{"formula": "ReNa3Rb2O6", "sg": "No. 12", "case": "Ba_Rb defect", "xc": "r²SCAN with HSE06 band edges", "remark": "further charges may be stable", "HR factor S, lower limit (h⁺ capture, charge state 0)": 11.5}